Calculated properties

Formula	Symmetry	Case	Method	Result
InCoO2	P41212	-	r2SCAN	largest spin moment on one atom 2.560 μB
InGaAl2P4	R3m	-3% (0001) biaxial strain	PBEsol	energy relative to the unstrained cell 21.86 meV/atom; mean in-plane stress, positive in tension -5.623 GPa
LiGaAsCl	I212121	-1% (010) biaxial strain	PBEsol	volume 21.9 Å³/atom
TaNb2P3	P-3m1	-	SevenNet-0 (machine-learned potential)	energy of formation -0.86 eV/atom